DFT results

## MoRhPt6 in C2/m, #12
r2SCAN results
imaginary part of the interband dielectric function at 3 eV: 19
imaginary part of the interband dielectric function at 5 eV: 5.5

## SrPd3Rh4O12 in Im-3, #204
r2SCAN results
imaginary part of the interband dielectric function at 3 eV: 9.2
imaginary part of the interband dielectric function at 5 eV: 7.0

## Mg3Rh4Bi in R-3m, #166
r2SCAN results
imaginary part of the interband dielectric function at 0.5 eV: 18
imaginary part of the interband dielectric function at 0.75 eV: 27
imaginary part of the interband dielectric function at 1 eV: 35
imaginary part of the interband dielectric function at 1.25 eV: 31
imaginary part of the interband dielectric function at 1.5 eV: 25
imaginary part of the interband dielectric function at 2 eV: 20

## PtB in R-3m, #166
r2SCAN results
imaginary part of the interband dielectric function at 0.5 eV: 57
imaginary part of the interband dielectric function at 0.75 eV: 31
imaginary part of the interband dielectric function at 1 eV: 21
imaginary part of the interband dielectric function at 1.25 eV: 18
imaginary part of the interband dielectric function at 1.5 eV: 17
imaginary part of the interband dielectric function at 2 eV: 15